According to MS-B86bl, a neutral S monovacancy (site 2 of 2) in Mn$_{2}$CrGeS$_{6}$ (R3, rhombohedral) (30-site supercell) has a near-Fermi-level density of states (DOS, window half-width ≈ 0.4 eV) of 0.451 states/eV per atom, a spin polarization P close to the Fermi level of -14.53 %, a cell spin magnetic moment of 28.68 μB and a largest local magnetic moment (spin contribution) of 3.785 μB.

At the rVV10 level, the neutral He interstitial in SbSI (antimony sulphoiodide) (C2/m, monoclinic) (36-atom cell, μ$_{i}$ = μ$_{i}$(pure element)) shows a formation energy E$_{f}$ of 0.34 eV.

At the mBEEF level, SrCa$_{2}$Ir (Cmcm, orthorhombic) shows a near-Fermi-level density of states (DOS, window half-width ≈ 0.2 eV) of 0.556 states/eV per atom.

At the vdW-DF3-opt1 level, the (100) face of Ag$_{2}$Zn$_{2}$Sn (P4/mbm, tetragonal) (thickness t = 11.7 Å) (remark: doubtful) shows a near-Fermi-level density of states (DOS, window half-width ≈ 0.2 eV) of 0.246 states/eV per atom.

At the AM05 level, the (11-20) face of ordered Mg$_{0.25}$Hg$_{0.5}$Zn$_{0.25}$S (R3m, rhombohedral) (thickness t = 6.0 Å) (remark: doubtful: it includes the strain energy of another functional's geometry) shows a surface energy γ of 0.40 J m⁻².

At the DFT (PBEsol) level, TiRh2Sn (I4/mmm) (remark: doubtful: the average over energy may be far from the value at the Fermi level itself, and can even change the other way) shows a near-Fermi-level density of states (DOS, window half-width ≈ 0.4 eV) of 0.600 states/eV per atom.

According to rev-vdW-DF2, a neutral Te monovacancy (site 2 of 3) in ordered W$_{0.5}$Mo$_{0.5}$S$_{1.25}$Te$_{0.75}$ (Pm, monoclinic) (24-atom cell, μ$_{i}$ = μ$_{i}$(pure element)) (remark: doubtful: it includes the strain energy of another functional's geometry) has a formation energy E$_{f}$ of 2.44 eV.

According to DFT (PBEsol), ordered In$_{0.8}$Ga$_{0.2}$As$_{0.2}$Sb$_{0.8}$ (R3m, rhombohedral) has a near-Fermi-level density of states (DOS, window half-width ≈ 0.4 eV) of 0.068 states/eV per atom.